Calculated properties

At the HISS level, In on Si's site near the interface of amorphous SiO2 on amorphous InGaZnO4 (2.1 Å into the amorphous SiO2 from interface 2, at a site bonded to 4 O) (remark: one site in one model; includes a wider rearrangement of the stack; involves a charge at which the stack's own anions bond to each other; not converged with the cell's size; the same calculation in HSE06 missed its lab check) shows an effective U for charge state 0 of -0.75 eV. According to r2SCAN+rVV10//rev-vdW-DF2, the reaction Ni(EtCp)2* → Ni(EtCp)* + (EtCp)* on Ni/Si-terminated NiSi(111) precovered with 2.6 H per nm² (slab area 1.54 × 10⁻¹⁴ cm² per cell) (remark: the same calculation in rev-vdW-DF2 missed its lab check on clean surfaces' barriers; DFT didn't follow the whole path; the clean surface's value is doubtful) has a difference in gas-referenced transition-state energy between the covered and clean surfaces (covered − clean) of 1.13 eV. At the ωB97X-D3(BJ) level, the gas-phase ligand exchange via proton transfer HfI4 + HN(CH3)2 → Hf(N(CH3)2)I3 + HI shows an activation entropy at 298 K and 1 bar relative to the separated reactants on the singlet surface of -148.8 J/(mol K) and a zero-point vibrational energy contribution to the enthalpy of activation from separated reactants along the singlet path of -13.2 kJ mol⁻¹. At the r²SCAN level, an O atom (bonded to 3 In; 3.01 Å from the defect) at an O vacancy holding one H (charge -1; as H on metal; the missing O was bonded to 3 In; nearest metals In at 1.7 Å, In at 1.9 Å, In at 2.3 Å, Zn at 3.0 Å and In at 3.8 Å) in amorphous In-Zn-O with In:Zn = 5:1 (remark: not checked against measurements; a learned potential made the glass; it may ionize in a larger cell; metals trap two of the electrons, and in HSE06 such forms are almost never as stable as charge +1; without the cell's charged background, about 0.2 eV higher per unit of positive charge; with the core hole its sign may differ) shows an initial-state O 1s core-level binding energy shift relative to the O average in the defect-free film of -0.47 eV and an O 1s binding energy shift in the initial-state approximation, relative to the same atom without the defect of -0.13 eV. According to ωB97X-D3(BJ), the gas-phase oxidative addition RhCl(PF3) + GeH4 → RhH(GeH3)Cl(PF3) has a partial charge on the product's rhodium atom (Hirshfeld scheme) of 0.20 e. At the r2SCAN + transition-state theory with a kT/h prefactor level, an intact Si–O bond close to the interface of SiO2 on Si0.75Ge0.25(001) strained to the Si lattice (0.6 Å into the Si0.75Ge0.25 from interface 1, total charge 0, reaction: Si-O + HF → Si-F + H-O) (remark: one path at one site in one model; not checked against measurements) shows a base-10 logarithm of the zero-point-corrected forward rate in s⁻¹ at 125 °C of 0.3, a base-10 logarithm of the zero-point-corrected forward rate in s⁻¹ at 400 °C of 5.7, a decadic logarithm of the ZPVE-corrected rate constant of the reverse reaction in s⁻¹ at 125 °C of 9.0 and a decadic logarithm of the ZPVE-corrected rate constant of the reverse reaction in s⁻¹ at 400 °C of 10.8. According to HSE06, aluminum substituting for silicon adjacent to tin substituting for silicon in alpha-quartz SiO2 in P3221 (charge +1, spin 1, about C1 symmetry, nucleus: Al with 4 O at 1.67 to 1.81 Å, part of the defect, 1.81 Å from the atom with the most spin) (remark: HSE06, which gave the structure, may spread the hole too far; the isotropic part lacks core polarization) has a ²⁷Al isotropic hyperfine coupling constant of -28.0 MHz and a ²⁷Al dipolar hyperfine coupling b (A∥ = a_iso + 2b) of -0.76 MHz. At the PBEsol level, the band of the skeletal bend at CH bonded to two C and Ru (mixed with the bend of CH bonded to two C and Ru; skeletal bend at Ru bonded to 10 C; the higher in wavenumber of 2 such; one mode per cell) at the reacting site after the step RuCp2 → C10H9Ru* + H* (RuCp2 dissociates at a C-H bond of a ring) on Ir(111)-(2×2)-O (fcc hollow, 1/4 ML) (computational cell 1.0 nm² in area) (remark: such values missed their lab check in r2SCAN+rVV10; the product may have lower forms) shows a harmonic normal-mode frequency of 793 1/cm. According to r²SCAN, an O atom (neighbours Ga at 1.83 Å (which has 4 O), Zn at 1.94 Å (4 O), In at 2.11 Å (5 O); 3.02 Å from the defect) at an O vacancy (charge +2; the missing O was bonded to 1 In, 2 Ga and 1 Zn; nearest metals Ga at 2.1 Å, Ga at 2.3 Å, In at 2.7 Å, Ga at 3.0 Å and Zn at 3.0 Å) in a-InGaZnO (In:Ga:Zn = 2:1:1) (remark: such values missed their lab check; a learned potential made the glass; includes a lasting rearrangement of the glass; the sign means little, as η is near 1) has a ¹⁷O quadrupolar coupling constant C_Q of 3.99 MHz and an asymmetry parameter η of the electric field gradient tensor of 0.93. At the HSE06 on r2SCAN+rVV10 geometries level, an O-site vacancy at the (100)-plane 180° domain wall in Pca2₁ orthorhombic HfO2 (same tetragonal distortion in both domains, no polar-layer offset, q = +1, defect at nonpolar parent coordinates (0.25, 0.75, 0.25), 3-coordinate O site, 51 Å² of DW per defect) (remark: not checked against measurements; the wall slides freely from some places; the fixed cell favours places midway through a step; uncorrected for its images' field, which can attract the wall) shows a domain-wall binding energy of the defect (positive = bound) of 0.202 eV. According to HSE06, nickel substituting for gallium in GaSb (net spin moment: 2 μB for charge -1, 1 μB for charge -2) has a ΔQ in the one-dimensional configuration coordinate diagram (-1/-2) of 2.96 amu^½ Å and a maximum displacement of any atom between the q = -1 and q = -2 geometries of 0.13 Å. According to r2SCAN + harmonic transition-state theory, sulfur hopping between interstitial positions in cubic ScAl in Pm-3m (remark: not checked against measurements; the whole cell distorts at a saddle, so it may depend much on the cell's size; most of the impurity would be trapped at vacancies, so a measured diffusivity would be lower) has a log10 diffusivity (m²/s, T = 100 °C) of -21.1, a log10 diffusivity (m²/s, T = 400 °C) of -14.4, a log10 diffusivity (m²/s, T = 800 °C) of -11.3, an Arrhenius activation energy Ea of diffusion at 400 °C of 1.12 eV and a log₁₀[D₀/(m² s⁻¹)] at 400 °C of -6.0. According to PBE0-D3(BJ)//ωB97X-D3(BJ), the gas-phase abstraction WH2Cp2 + O → WHCp2 + OH (remark: the same calculation in ωB97M-V missed its lab check on transition metals' reaction enthalpies; strong spin-orbit coupling is left out) has a ΔrH(298 K) of -126.6 kJ mol⁻¹. According to r2SCAN+rVV10, the reaction Sn(OCH3)2* + F* + Si(CH3)3(OCH3)(g) → Sn(OCH3)3* + SiF(CH3)3(g) at a top Sn atom (originally bonded to 6 F) on SnF4(001) (1.65 nm² cell) (remark: not checked against measurements) has a reaction energy of the ligand uptake step of -0.34 eV. At the DD-r2SCAN level, titanium substituting for tin in rutile SnO2 in P42/mnm (net spin moment: 1 μB for charge +1, 0 μB for charge 0) (remark: from an extrapolated curve; such values missed their lab check) shows a relaxation energy in charge state +1, from the equilibrium geometry of charge state 0 of 1.27 eV and a Huang–Rhys factor for lattice relaxation after the charge-state change 0 → +1, evaluated in charge state +1 of 37. At the HSE06 level, a vacancy of Te in ZnTe in F-43m (net spin 1 μB at charge +1 and 0 μB at charge 0) (remark: one charge is never the lowest (negative U); one vibration describes it poorly; such barriers missed their lab check, and real ones can be far lower) shows a classical electron capture barrier at charge +1 from the configuration coordinate diagram of 0.23 eV. At the r2SCAN+rVV10 level, one Br atom on suspended 1H-WSe2 monolayer with a closest-spaced top–bottom pair of Se vacancies (permeation TS) (remark: bonds of the sheet break open; new bonds form within the sheet; an electronic state is unsure; within the noise) shows a 3rd highest guest frequency from a partial Hessian with the sheet frozen, negative if imaginary of -62 1/cm. At the DD-r2SCAN level, interstitial gallium in GaP (net spin moment: 0 μB for charge +1, 1 μB for charge 0) (remark: one charge is never the lowest (negative U)) shows a charge-state transition level (+/0) referenced to the VBM of 2.06 eV and a charge-state transition level (+/0) under the CBM of 0.30 eV. According to ωB97M-V//ωB97X-D3(BJ), the gas-phase insertion Ti(CH3)Cl3 + SiF2 → Ti(SiClF2)(CH3)Cl2 has an Eckart transmission coefficient for the highest-energy transition state at 100 °C of 1, an Eckart transmission coefficient for the highest-energy transition state at 200 °C of 1, an Eckart transmission coefficient for the highest-energy transition state at 300 °C of 1 and an Eckart transmission coefficient for the highest-energy transition state at 400 °C of 1. At the HSE06 on r2SCAN geometries level, W dopant on the Si lattice site at the Shockley partial with 90° between its line and Burgers vector in cubic Si in Fd-3m (Burgers vector 1/6⟨112⟩, line along ⟨110⟩, glide plane (111), core structure: glide set, with the double-period reconstruction, one defect per 15.4 Å of line) (remark: the same calculation in r2SCAN missed its lab check) shows a binding energy to the dislocation (positive = attractive) for a mid-gap Fermi level, charge state -1 at the core and 0 in the bulk of 0.88 eV, a dislocation binding energy of the defect with charge 0, positive if attractive of 0.84 eV and a dislocation binding energy of the defect with charge -1, positive if attractive of 1.41 eV. According to r²SCAN, O_P at the In-core Lomer edge dislocation in cubic InP in F-43m (Burgers vector 1/2⟨110⟩, line along ⟨110⟩, glide plane (001), core structure: 5/7 ring, one defect per 16.7 Å of line) (remark: the crystal between the cell's cores is strongly sheared) has a nearest-neighbor distance of O in bulk, q = +1 of 2.35 Å and a q_Löwdin(O), bulk, defect charge +1 of -0.72 e. At the RPBE on r2SCAN geometries level, vacancy-mediated beryllium diffusion in cubic PtAl2 in Fm-3m (substituting for Al, as a complex with a vacant Al site) (remark: the same calculation in r2SCAN missed its lab check) shows a diffusion activation energy at constant vacancy concentration of 0.81 eV. According to PBEsol, rock salt Al0.67Sc0.33N with As on 4.17% of the anion sites (zero pressure, one Al32Sc16N46As2 SQS) (remark: the same calculation in r2SCAN+rVV10 missed its lab check) has a relative energy (wurtzite phase = 0) of 121.1 meV per formula unit. According to rev-vdW-DF2, the reaction BH3* → BH2* + H* on Rh(111) precovered with 1.9 acac per nm² (1.57 nm² cell, acac: acetylacetonate) (remark: not checked against measurements) has a ΔEr (each adsorbed species calculated separately) of -0.10 eV. According to r2SCAN+rVV10, BaTiO3 perovskite (2 Nd_Ba + 1 Ba vacancy per 8 f.u.) (lowest in energy of the arrangements tried, relaxed to σij = 0, P4mm space group) (remark: not checked against measurements) has an effective number of neighbours coordinating neodymium of 10.4, a maximum atomic displacement of Nd relative to its ideal position of 0.26 Å, a mean titanium–ligand distance of 1.955 Å, a smallest nearest-neighbor distance around Ti of 1.833 Å, an effective number of neighbours coordinating titanium of 5.6 and a maximum atomic displacement of Ti relative to its ideal position of 0.18 Å. According to PBEsol, silver substituting for zinc in rhombohedral ZnInGaO4 in R3m (modeled as ordered, charge state q = +1) (remark: its small supercell probably lowers the symmetry) has an Ag–O distance (5th nearest O atom) of 2.18 Å and a bond-stretching force constant k between Ag and its 5th closest O atom of 3.1 eV/Å². At the harmonic transition-state theory on rev-vdW-DF2 level, the reaction MoOCl4* → MoCl4* + O* on Mo(321) precovered with 7.2 CH3 per nm² (1.11 nm² cell) (remark: this method missed its lab check on clean surfaces' barriers; the layer rearranges into a higher form than its reference, and a lower one may exist; the barrier may be too high, as the path starts above the reactants' lowest state; the search may have missed a lower arrangement of the layer; may be too fast, as any rise to the separated fragments isn't counted) shows a log10 of the forward rate constant in s⁻¹ at 200 °C of -1.9, a log10 of the forward rate constant in s⁻¹ at 300 °C of 0.8 and a log10 of the forward rate constant in s⁻¹ at 400 °C of 2.8. According to r2SCAN+rVV10 with HSE06 band edges, oxygen substituting for tellurium in monoclinic BiSbTe3 in P2/m (ordered alloy, 2n site, 1 Sb + 2 Bi nearest neighbours at a mean 3.04 Å, elemental reservoirs) (remark: an unsure finite-size correction; a lower state may be missing; not checked against measurements) has a defect formation energy E^f for a mid-gap Fermi level of -0.69 eV and a thermodynamically stable charge state at EF = E_VBM + Eg/2 of 0.00 e. At the r²SCAN level, rhombohedral GeTe in R3m (polar rhombohedral structure, in uniaxial strain normal to (11-20), lateral lattice held) (remark: past the first instability in r2SCAN) shows a true stress in tension at 24% strain of 9.06 GPa, a true stress in tension at 27% strain of 8.94 GPa and a true stress in tension at 30% strain of 8.59 GPa. At the LAK on r2SCAN geometries level, an O atom (bonded to 2 Ga and 1 Zn; to 3 Ga without the defect; 3.90 Å from the defect) at an O vacancy with one H 2.4 Å away (charge -1; as H on metal; the missing O was bonded to 3 Ga; the metals nearest to the vacant site are Ga at 1.4 Å, Zn at 2.0 Å, Ga at 2.3 Å, Zn at 3.0 Å and Ga at 3.2 Å) in a-InGaZnO (In:Ga:Zn = 1:2:1) (remark: such values missed their lab check; a learned potential made the glass; metals trap two of the electrons, and in HSE06 such forms are almost never as stable as charge +1) shows a ¹⁷O quadrupolar coupling constant C_Q of 4.16 MHz. According to HISS, an N vacancy with added F near the interface of Si3N4 on the polar faces of GaN (6.0 Å into the GaN from interface 2, the N face, (000-1), of GaN against Si3N4) (remark: one site in one model; a metastable level in HSE06; the same calculation in HSE06 missed its lab check) has a (+2/+1) charge transition level above the VBM of GaN of 3.35 eV and a (+1/0) charge transition level above the VBM of GaN of 2.77 eV. At the ωB97X-D3(BJ) level, the gas-phase ligand-exchange reaction Ta(CH3)3Cl2 + Ga(CH3)3 → Ta(CH3)4Cl + Ga(CH3)2Cl shows a d(Ta-Cl) for the reacting bond of reactant 1 of 2.33 Å, a Ta–Cl Mayer bond order in the first reactant (reacting bond) of 1.11, a Hirshfeld charge of Ta in the first reactant of 0.68 e, a Ga–C bond length (reacting bond, second reactant) of 1.97 Å, a Mayer bond order of the reacting Ga-C bond in the second reactant of 1.03 and a Hirshfeld charge on Ga in the second reactant of 0.52 e.